Calculated properties

At the HSE06-D3//r2SCAN+rVV10 level, ZrCl4 on beta-Si3N4 (0001) having 6.0 OH/nm² plus 6.0 NH/nm² (adsorbed as the whole molecule, 0.67 per square nanometre) (remark: not checked against measurements; the surface is metastable, as it has a lower form; a bond of the surface opens) shows an adsorption energy (negative if bound) of -1.57 eV.

According to ωB97M-V//r2SCAN+rVV10, XeF2 on H-terminated Si(111), all top-layer Si dangling bonds capped by H (adsorbed as the whole molecule, 0.87 per square nanometre) (remark: not checked against measurements; at best metastable, as a reacted form is lower in r2SCAN+rVV10) has an adsorption energy (negative if bound) of -0.23 eV.

At the RPBE-D3//r2SCAN+rVV10 level, adsorption of HfCl4 on bare hexagonal La2O3(0001) (adsorbed as the whole molecule, 0.83 per square nanometre) (remark: not checked against measurements) shows an adsorption energy (negative if bound) of -2.16 eV.

According to ωB97M-V//r2SCAN+rVV10, SiH3(NMe2) adsorbed on chlorinated rutile TiO2(110), with 2.6 terminal Cl and 2.6 bridging Cl per nm² (adsorbed as the whole molecule, 0.87 per square nanometre) (remark: not checked against measurements; depends on the slab's thickness; at best metastable, as a reacted form is lower in r2SCAN+rVV10) has an adsorption energy (negative if bound) of -1.00 eV.

According to RPA@PBEsol//r2SCAN+rVV10, HCl adsorbed on an amorphous SiO2 surface with 2.1 –OTMS and 2.1 OH per nm² (adsorbed as the whole molecule, 0.69 per square nanometre) (remark: not checked against measurements; one small patch, and a learned potential made the glass; the surface is metastable, as it has a lower form) has an adsorption energy (negative if bound) of -0.27 eV.

At the r2SCAN+rVV10//rev-vdW-DF2 level, SiClI3 adsorbed on Si-terminated tetragonal MoSi2(112) (remark: the same calculation in rev-vdW-DF2 missed its lab check; an adsorbate has partly split) shows an adsorption energy (negative if bound) of -1.88 eV and a formation energy (against HCl(g), SiH4(g), HI(g) and H2(g)) of -4.74 eV.

According to r2SCAN+rVV10//rev-vdW-DF2, the ring species cyclo[CH(CH2CH3)CH2CH2CH2CH2] adsorbed on Si-terminated IrSi(011), axes ordered b < a < c (remark: the same calculation in rev-vdW-DF2 missed its lab check) has an adsorption energy (negative if bound) of -0.76 eV and a formation energy (against CH4(g) and H2(g)) of 4.51 eV.

According to RPBE, SiH2/H(1 ML, fcc)/Ru(0001) (adsorbed as the whole molecule, 0.99 per square nanometre) (remark: not checked against measurements; a bond of the surface opens) has an adsorption energy (negative if bound) of -2.57 eV.

At the RPBE//rev-vdW-DF2 level, the NO adsorbate on the Ni/Si-terminated NiSi(111) facet (remark: the same calculation in rev-vdW-DF2 missed its lab check) shows an adsorption energy (negative if bound) of -1.91 eV and a formation energy (against NH3(g), H2O(g) and H2(g)) of 2.18 eV.

According to vdW-DF2, GeCl4/NH-terminated TiN(111), NH filling the next N layer (adsorbed as the whole molecule, 1.08 per square nanometre) (remark: not checked against measurements; an idealized termination; at best metastable, as a reacted form is lower in r2SCAN+rVV10) has an adsorption energy (negative if bound) of -1.17 eV.

At the RPBE//rev-vdW-DF2 level, AlH2I adsorbed on Al-terminated θ-CuAl2(001) (remark: the same calculation in rev-vdW-DF2 missed its lab check) shows an adsorption energy (negative if bound) of -1.32 eV and a formation energy (against Al(s), HI(g) and H2(g)) of -1.44 eV.

At the RPBE-D3//r2SCAN+rVV10 level, SiMe3(NHSiMe3) adsorbed on a free monolayer of MoS2 (adsorbed as the whole molecule, 0.72 per square nanometre) (remark: not checked against measurements) shows an adsorption energy (negative if bound) of -0.66 eV.

At the rev-vdW-DF2//r2SCAN+rVV10 level, atomic Cl adsorbed on AlN(0001), with three F for every four top Al atoms (adsorbate loading of 1.00 per nm²) (remark: not checked against measurements; the slab has an unscreened polarization field; a bond of the surface opens) shows an adsorption energy (negative if bound) of -1.60 eV and an adsorption energy (against half a free Cl2 molecule) of -0.19 eV.

At the r2SCAN+rVV10//rev-vdW-DF2 level, IrO2 adsorbed on Ir(211) (remark: the same calculation in rev-vdW-DF2 missed its lab check) shows an adsorption energy (negative if bound) of -6.03 eV and a formation energy (against Ir(s), H2O(g) and H2(g)) of 0.83 eV.

At the rev-vdW-DF2//r2SCAN+rVV10 level, SnEt4 adsorbed on hydroxylated α-Al2O3(0001), with 15.3 bridging OH per nm² (adsorbed as the whole molecule, 0.73 per square nanometre) (remark: not checked against measurements) shows an adsorption energy (negative if bound) of -0.67 eV.

According to HSE06-D3//r2SCAN+rVV10, SiMe3Cl adsorbed on Si0.5Ge0.5(100)-(2×1), with one Cl on each dimer atom (coverage 0.82 per nm², intact) (remark: not checked against measurements; one random arrangement of the alloy) has an adsorption energy (negative if bound) of -0.36 eV.